Simulation summary

crystal, system, functional, remark, result
the gas-phase ion-pair formation e⁻ + GaH2(NMe2) → GaH(NMe2)⁺ + H⁻ + e⁻, -, ωB97M-V//ωB97X-D3(BJ), not checked against measurements, thermochemical threshold energy at 0 K 9.26 eV
bare C54-TiSi2(001) vs. a-SiO2 (4.1 OH/nm²), "initial uptake of HfCl4 after the inhibitor acetylacetone (enol) (100 Pa; a layer with a one-molecule gap in each cell wherever it stays), precursor at 10 Pa", transition-state theory on optB88-vdW//r2SCAN+rVV10 (no better than guessing on published processes), "r2SCAN+rVV10 missed its lab check on sticking probabilities; first steps on ideal surfaces, not a film's selectivity; one patch of a glass that a learned potential made; the slab has a lower form; this approach missed its lab check on selectivity; uptake on TiSi2(001) may be too high", log10 of the uptake rate on TiSi2(001) over that on SiO2 (150 °C) 0.0; log10 of the uptake rate on TiSi2(001) over that on SiO2 (250 °C) 0.0; log10 of the uptake rate on TiSi2(001) over that on SiO2 (350 °C) 0.1
pair of neutral C and Os atoms in vacuum, "lowest electronic state found, relative to the separate atoms", scalar-relativistic LDA, "not checked against measurements; lacks spin-orbit coupling, which matters here", interaction energy (1.4 Å apart) -5.865 eV; interaction energy (1.5 Å apart) -7.746 eV
α-quartz silica, "(C_{Si} + C_{O}) complex, charge +1, spin 1/2, about C1 symmetry, nucleus: O with 1 C at 1.28 Å and 1 Si at 1.70 Å, 2.31 Å from the atom with the most spin", r2SCAN on HSE06 geometries, -, quadrupole coupling eQVzz/h of ¹⁷O -8.37 MHz; net spin on the atom (in its Voronoi cell) 0.051 electrons